Simulation summary

polar Pca2₁ ZrO2 containing Lu on 6.25% of cation sites together with compensating O-site vacancies on 1.56% of O sites, (001) film at -2% biaxial strain, one quasi-random Zr30Lu2O63 cell, uniform polarization reversal with the polar and spacer layers swapping roles by GGA-PBEsol (remark: not checked against measurements) => energy barrier to polarisation reversal, ΔEb 35.9 meV per formula unit, E_reversed − E_initial (dopants fixed in place) 19.2 meV per formula unit, Psp (half the switching charge along c) 54.5 μC/cm2
Pca2₁ ZrO2 with 6.25% Sc on cation sites and 3.12% H on anion sites, stress-free, one quasi-random Zr30Sc2O62H2 cell, uniform polarization reversal with oxygen crossing the cation planes, through Pbcm by r²SCAN (remark: not checked against measurements) => energy barrier to polarisation reversal, ΔEb 134.8 meV per formula unit, E_reversed − E_initial (dopants fixed in place) 0.0 meV per formula unit, Psp (half the switching charge along c) 66.5 μC/cm2
polar Pca2₁ Hf0.5Zr0.5O2 containing Y on 12.5% of cation sites together with compensating O-site vacancies on 3.12% of O sites, (001) film at -2% biaxial strain, one quasi-random Hf14Zr14Y4O62 cell, lowest unconstrained path found for polarization reversal in 32 formula units by GGA-PBEsol (remark: not checked against measurements) => energy barrier to polarisation reversal, ΔEb 47.2 meV per formula unit
ZrO2:(Sr,Nb) in the polar Pca2₁ phase, on 3.12% and 6.25% of cation sites respectively, stress-free, one quasi-random Zr29Nb2SrO64 cell, uniform polarization reversal with the polar and spacer layers swapping roles by GGA-PBEsol (remark: not checked against measurements) => energy barrier to polarisation reversal, ΔEb 33.9 meV per formula unit, E_reversed − E_initial (dopants fixed in place) -0.5 meV per formula unit, Psp (half the switching charge along c) 54.3 μC/cm2
Ca-Hf co-doped wurtzite AlN with 16.7% Ca and 16.7% Hf on the cation sites, (0001) film at +2% biaxial strain, one quasi-random Al32Ca8Hf8N48 cell, lowest unconstrained path found for polarization reversal in 48 formula units by r²SCAN (remark: not checked against measurements) => energy barrier to polarisation reversal, ΔEb 40.5 meV per formula unit
wurtzite Al0.67Sc0.33N with 16.7% Y on the cation sublattice, (0001) film at -2% biaxial strain, one quasi-random Al24Sc16Y8N48 cell, uniform polarization reversal through the layered hexagonal structure by r2SCAN+rVV10 (remark: not checked against measurements) => energy barrier to polarisation reversal, ΔEb 276.5 meV per formula unit, E_reversed − E_initial (dopants fixed in place) -0.9 meV per formula unit
Mg-Hf co-doped wurtzite Al0.67Sc0.33N with 4.17% Mg and 4.17% Hf on the cation sites, stress-free, one quasi-random Al28Sc16Hf2Mg2N48 cell, uniform polarization reversal through the layered hexagonal structure by r2SCAN+rVV10 (remark: not checked against measurements; probably an upper bound) => energy barrier to polarisation reversal, ΔEb 52.9 meV per formula unit
HfO2:(Ca,Mo) in the polar Pca2₁ phase, on 3.12% and 3.12% of cation sites respectively, stress-free, one quasi-random Hf30CaMoO64 cell, lowest unconstrained path found for polarization reversal in 32 formula units by r²SCAN (remark: not checked against measurements) => energy barrier to polarisation reversal, ΔEb 44.0 meV per formula unit
polar Pca2₁ ZrO2 containing Ga on 6.25% of cation sites together with compensating O-site vacancies on 1.56% of O sites, (001) film at -3% biaxial strain, one quasi-random Zr30Ga2O63 cell, uniform polarization reversal through the tetragonal structure by HSE06 on r2SCAN+rVV10 geometries (remark: not checked against measurements) => energy barrier to polarisation reversal, ΔEb 52.6 meV per formula unit
polar Pca2₁ HfO2 containing Mg on 6.25% of cation sites together with compensating O-site vacancies on 3.12% of O sites, (111) film at 0% biaxial strain, one quasi-random Hf30Mg2O62 cell, lowest unconstrained path found for polarization reversal in 32 formula units by r2SCAN+rVV10 (remark: not checked against measurements) => energy barrier to polarisation reversal, ΔEb 38.7 meV per formula unit
polar orthorhombic (Pca21) Hf0.5Zr0.5O2 with Sn on 6.25% of the cation sites, (001) film at 0% biaxial strain, one quasi-random Hf15Zr15Sn2O64 cell, lowest unconstrained path found for polarization reversal in 32 formula units by GGA-PBEsol (remark: not checked against measurements) => energy barrier to polarisation reversal, ΔEb 33.4 meV per formula unit
ZrO2:S in the polar Pca21 orthorhombic phase, 3.12% anion-site substitution, stress-free, Zr32O62S2 cell, lowest unconstrained path found for polarization reversal in 32 formula units by r2SCAN+rVV10 (remark: not checked against measurements) => energy barrier to polarisation reversal, ΔEb 32.0 meV per formula unit
polar orthorhombic (Pca21) HfO2 with Ba on 6.25% of the cation sites and Ta on 12.5% of the cation sites, stress-free, one quasi-random Hf26Ta4Ba2O64 cell, uniform polarization reversal with the polar and spacer layers swapping roles by GGA-PBEsol (remark: not checked against measurements) => energy barrier to polarisation reversal, ΔEb 52.3 meV per formula unit, E_reversed − E_initial (dopants fixed in place) -6.0 meV per formula unit, Psp (half the switching charge along c) 49.2 μC/cm2
polar orthorhombic (Pca21) ZrO2, (011) film at -3% biaxial strain, uniform polarization reversal with oxygen crossing the cation planes, through Pbcm by HSE06 on r2SCAN+rVV10 geometries (remark: not checked against measurements) => energy barrier to polarisation reversal, ΔEb 147.8 meV per formula unit
polar orthorhombic (Pca21) ZrO2 with Sn on 6.25% of the cation sites, (001) film at 0% biaxial strain, one quasi-random Zr30Sn2O64 cell, uniform polarization reversal through the tetragonal structure by r2SCAN+rVV10 (remark: not checked against measurements) => energy barrier to polarisation reversal, ΔEb 43.0 meV per formula unit, E_reversed − E_initial (dopants fixed in place) 1.0 meV per formula unit, Psp (half the switching charge along c) 51.7 μC/cm2
Na-In co-doped wurtzite ZnO with 4.17% Na and 4.17% In on the cation sites, stress-free, one quasi-random Zn44Na2In2O48 cell, uniform polarization reversal through the layered hexagonal structure by HSE06 on r2SCAN+rVV10 geometries (remark: not checked against measurements) => energy barrier to polarisation reversal, ΔEb 109.3 meV per formula unit
polar Pca2₁ Hf0.5Zr0.5O2 containing Sr on 3.12% of cation sites together with compensating O-site vacancies on 1.56% of O sites, (111) film at 0% biaxial strain, one quasi-random Zr16Hf15SrO63 cell, uniform polarization reversal through the tetragonal structure by GGA-PBEsol (remark: not checked against measurements) => energy barrier to polarisation reversal, ΔEb 54.5 meV per formula unit, E_reversed − E_initial (dopants fixed in place) 26.8 meV per formula unit, Psp (half the switching charge along c) 49.4 μC/cm2
Be-Hf co-doped wurtzite AlN with 12.5% Be and 12.5% Hf on the cation sites, stress-free, one quasi-random Al36Be6Hf6N48 cell, lowest unconstrained path found for polarization reversal in 48 formula units by HSE06 on r2SCAN+rVV10 geometries (remark: not checked against measurements) => energy barrier to polarisation reversal, ΔEb 56.4 meV per formula unit
wurtzite ZnO with Ga on 12.5% of the cation sites and compensating vacancies on 6.25% of the cation sites, stress-free, one quasi-random Zn39Ga6O48 cell, lowest unconstrained path found for polarization reversal in 48 formula units by GGA-PBEsol (remark: not checked against measurements) => energy barrier to polarisation reversal, ΔEb 46.9 meV per formula unit
polar orthorhombic (Pca21) Hf0.5Zr0.5O2 with La on 3.12% of the cation sites and P on 3.12% of the cation sites, stress-free, one quasi-random Hf15Zr15LaPO64 cell, uniform polarization reversal through the tetragonal structure by r2SCAN+rVV10 (remark: not checked against measurements) => energy barrier to polarisation reversal, ΔEb 32.0 meV per formula unit, E_reversed − E_initial (dopants fixed in place) -6.8 meV per formula unit, Psp (half the switching charge along c) 41.4 μC/cm2
w-Al0.75Sc0.25N with 6.25% Si and 2.08% compensating vacancies on the cation sublattice, (0001) film at 0% biaxial strain, one quasi-random Al32Sc12Si3N48 cell, lowest unconstrained path found for polarization reversal in 48 formula units by r²SCAN (remark: not checked against measurements) => energy barrier to polarisation reversal, ΔEb 69.5 meV per formula unit
wurtzite ZnS with Cd on 8.33% of the cation sites, stress-free, one quasi-random Zn44Cd4S48 cell, lowest unconstrained path found for polarization reversal in 48 formula units by HSE06 on r2SCAN+rVV10 geometries (remark: not checked against measurements) => energy barrier to polarisation reversal, ΔEb 70.1 meV per formula unit
wurtzite ZnO with 8.33% Co on the cation sublattice, stress-free, one quasi-random Zn44Co4O48 cell, uniform polarization reversal through the layered hexagonal structure by DFT-LDA (remark: not checked against measurements; a structure has almost no gap, so the k-mesh may be too coarse) => energy barrier to polarisation reversal, ΔEb 121.0 meV per formula unit, E_reversed − E_initial (dopants fixed in place) -0.2 meV per formula unit
wurtzite ZnO with 8.33% of the anions replaced by S, stress-free, Zn48O44S4 cell, uniform polarization reversal through the layered hexagonal structure by r²SCAN (remark: not checked against measurements) => energy barrier to polarisation reversal, ΔEb 159.9 meV per formula unit, E_reversed − E_initial (dopants fixed in place) 0.0 meV per formula unit, Psp (half the switching charge along c) 82.7 μC/cm2